First-principles data

HfZrO4 (P-4m2) | GW (G₀W₀@PBE) | computed smallest direct gap 6.019 eV
CeO3Sr (P3m1, no. 156) | r2SCAN | computed smallest direct gap 2.276 eV
InGaTe2 (I222) | GLLB-SC | computed smallest direct gap 0.362 eV
GaN (P63/mmc) | HSE06@PBE | computed smallest direct gap 2.806 eV [experiment: GaN (wurtzite, P63mc): band gap 3.39 eV (298 K)]